the aqueous equilibrium [Sb(OH)4]⁻ + C4H6O6 ⇌ [Sb(C4H3O6)(OH)(H2O)]⁻ + 2 H2O, ligand, in any protonation state: L-tartrate by r2SCAN-D4/SMD//B3LYP-D4 with 12 explicit outer waters (remark: not checked against measurements, and ωB97M-V/SMD's mean absolute error on binding constants is 1.8 log units) => decimal logarithm of the equilibrium constant K at 25 °C 13.2
SiO2 on (111)-oriented Si, Si atom (bonded to 4 Si at 2.36 to 2.43 Å; 2.6 Å from the defect's centre; 1.5 Å into the Si from the interface) at interstitial H (charge -1; 0.5 Å into the amorphous SiO2 from the interface) in a stack by PBEsol ΔSCF on HSE06 geometries (remark: atoms' shifts narrowly missed their lab check; one small model of the interface; the frozen core made Si's shifts 12% too large in test molecules) => ΔBE (Si 2p, same atom, with defect minus without) -0.81 eV, ΔEB^initial(Si 2p) vs. the same atom without the defect -0.76 eV, final-state contribution to the Si 2p core-level shift relative to the same atom without the defect -0.05 eV
H interstitial in amorphous Ga-Zn-O (Ga:Zn = 1:2), 156-atom model no. 2 by HSE06 + transition-state theory with r2SCAN prefactors (remark: a learned potential made the glass; the activation energy is too high, to judge by measurements) => defect diffusivity at 100 °C in charge state +1, as log10(D in cm²/s) -22.1, defect diffusivity at 200 °C in charge state +1, as log10(D in cm²/s) -17.8, defect diffusivity at 300 °C in charge state +1, as log10(D in cm²/s) -15.1, defect diffusivity at 400 °C in charge state +1, as log10(D in cm²/s) -13.2
antiferrodistortive SrTiO3, Al-on-Ti substitution, charge 0, spin 1/2, about C1 symmetry, nucleus: Sr with 12 O at 2.65 to 2.86 Å, 2.79 Å from the atom with the most spin, mean of 2 alike by hybrid DFT (HSE06) (remark: this charge is never the stable one; some of the distortion may be the host's own; the isotropic part lacks core polarization) => isotropic ⁸⁷Sr hyperfine coupling constant 3.18 MHz, dipolar hyperfine coupling constant T of ⁸⁷Sr (A∥ = a_iso + 2T) -0.29 MHz
reaction CH3C(CH2)C(CH3)CH3* → dmbd* + H* on Al-terminated RuAl(100), dmbd: 2,3-dimethylbutadiene by rev-vdW-DF2 => breaking C-H bond distance at the TS 1.49 Å, ν‡ (magnitude of the imaginary frequency, fixed slab) 1381 cm^-1, transition-state net Bader charge of the adsorbate -1.36 e, zero-point energy correction to the forward activation energy -0.16 eV
Si(001)-(2×1) with no spectator adsorbates around the reaction site, reaction Cl* + H* → HCl(g) (recombinative desorption) at the two atoms of one dimer (Si-Cl and Sn-H), 2.36 nm² supercell by r2SCAN+rVV10 => d(Cl–H) at the TS (bond formed) 1.47 Å, TS bond length of the Sn–H bond that is cleaved 2.18 Å, TS bond length of the Si–Cl bond that is cleaved 2.37 Å, νi(TS), lower bound 377 cm^-1
Ni3Sn intermetallic (Pmmn), top surface (010), transport along [100], monocrystalline, completely diffuse boundary scattering, cell chosen with a < b by r2SCAN + a Boltzmann size-effect model (remark: not checked against measurements; its bulk resistivity comes from a calculation that missed its lab check) => 295 K resistivity of a square nanowire, 5 nm × 5 nm cross-section 23.1 micro-ohm cm, 295 K resistivity of a square nanowire, 10 nm × 10 nm cross-section 14.9 micro-ohm cm, 295 K resistivity of a square nanowire, 20 nm × 20 nm cross-section 10.7 micro-ohm cm
dried amorphous SiO2, with strained, exposed Si and 1.4 free OH per nm², surface O atom (bonded to Si, and to Al of the adsorbate; 1.8 Å below the adsorbate-free surface's top heavy atom) beside reacted AlMe2(OiPr) (inserted into a surface Si-O bond), coverage 0.69 per nm² by HSE06 ΔSCF on r2SCAN+rVV10 geometries (remark: its lab check passed, but had no case like this; one small patch, and a learned potential made the glass; the surface is metastable, as it has a lower form; other products may be lower) => EB(O 1s) (adsorbate-free surface E_vac = 0, calibrated to one experimental line) 536.63 eV, XPS chemical shift of O 1s from the substrate component -1.53 eV